DFT results

Compound & Symmetry & Case & Functional & Remark & Result \\
\hline
aluminum antimonide & F-43m & gold on the aluminum sublattice at the Sb-core 90° Shockley partial dislocation, Burgers vector 1/6⟨112⟩, line along ⟨110⟩, glide plane (111), core structure: glide set, with the double-period reconstruction, one defect per 17.5 Å of line & HSE06 on r2SCAN geometries & not checked against measurements; includes the potential of a charged line, which depends on the cell & -1/-2 charge-state transition energy at the dislocation core, referenced to the bulk valence band edge 0.66 eV \\
aluminum nitride & P63mc & Sn substituting for Al at an a-type threading edge dislocation (TED), Burgers vector 1/3⟨11-20⟩, line along [0001], glide plane (1-100), core structure: 4 ring, one defect per 10.0 Å of line & DFT (r2SCAN) & not checked against measurements & +1/-1 charge-state transition energy at the dislocation core, referenced to the bulk valence band edge 2.21 eV; Fermi level above the bulk VBM at which the defect in the bulk changes between charge states +1 and -1 3.92 eV \\
silicon carbide & F-43m & S_C substitutional defect in the C core of a pure-edge Lomer dislocation, Burgers vector 1/2⟨110⟩, line along ⟨110⟩, glide plane (001), core structure: 5/7 ring, one defect per 12.3 Å of line & DFT (r2SCAN) & not checked against measurements; the crystal between the cell's cores is strongly sheared & +2/+1 charge-state transition energy at the dislocation core, referenced to the bulk valence band edge 1.50 eV; +1/0 charge-state transition energy at the dislocation core, referenced to the bulk valence band edge 1.53 eV \\